SnWO₅ (#6), uniaxial strain ε = +1.2% along [100]
functional: SevenNet-0 (machine-learned potential)
volume per atom: 14.5 Å³/atom

alpha-YAl₃, -3.6% biaxial strain parallel to (0001)
functional: PET-OMAD-S (machine-learned potential)
volume per atom: 18.3 Å³/atom